DFT results

Calculations on an O atom (bonded to C and Ti) of intact adsorbed Ti(OMe)4 on monoclinic HfO<sub>2</sub>(-111) hydroxylated to 2.3 bridged and 2.3 terminal OH groups/nm² (coverage = 0.76/nm2) with r2SCAN on r2SCAN+rVV10 geometries (remark: a bond of the surface opens) yield a ground-state QTAIM charge of O of -1.14 e, a final-state partial charge on O from Bader analysis, including the charge of the core hole of -0.69 e and an increase in the adsorbate's Bader electron population with the core hole (an overestimate of the charge transfer) of 0.26.
With r2SCAN on r2SCAN+rVV10 geometries, we obtain for a surface O atom (bonded to 3 Zr, and to Hf of the adsorbate; 1.0 Å below the adsorbate-free surface's top heavy atom) beside the adsorbed product of the step O-Hf(NMe2)3* + H2O → O-Hf(NMe2)2(OH)* + HNMe2 (earlier: Hf(NMe2)4 binds at O-H and loses NMe2 as HNMe2) on monoclinic ZrO<sub>2</sub>(-111) hydroxylated to 4.5 bridged OH groups/nm² (coverage = 0.75/nm2) (remark: the product may have lower forms) a ground-state QTAIM charge of O of -1.36 e and a final-state partial charge on O from Bader analysis, including the charge of the core hole of -0.84 e.